compound, symmetry, case, functional, formation enthalpy [eV atom⁻¹], experiment
NaAlSe2, I4/mcm, -, DFT (r2SCAN), -1.2, -
Ca2MgSe3, I4/mmm, -, HSEsol, -1.9, -
TiFe2SiB, Cmcm, -, DFT (r2SCAN), -0.2, -
Sr3Mn4O9, P-6m2, -, r2SCAN+U, -2.4, -
CrS3 (chromium trisulfide), Im-3, -, DFT (PBE), -0.3, -
CaYNi4, F-43m, -, DFT (r2SCAN), -0.2, -
GdNb2Mo2H4, I4/mmm, -, DFT (r2SCAN), -0.3, -
VW3C3, P6_3mc, spin-restricted, DFT (r2SCAN), -0.1, -
BaSrSi, Pnma, -, DFT (r2SCAN), -0.5, -
KMnMoF6, F-43m, -, DFT (PBE), -2.4, -
Tl2SnS3, Cmcm, -, DFT (PBE), -0.4, -
perovskite YTiO3, Pnma, -, DFT (r2SCAN), -3.5, -
Al2(BO3)F3, R32, -, DFT (r2SCAN), -3.1, -
Mn2Cr4Te7Se, R3m, -, DFT (r2SCAN), -0.6, -
CsPb2GaO6, C2/m, -, r2SCAN+rVV10, -1.4, -
NbN (niobium nitride), Fm-3m, -, DFT (r2SCAN), -1.1, NbN (hexagonal): formation enthalpy -55.9 kcal/mol (298 K)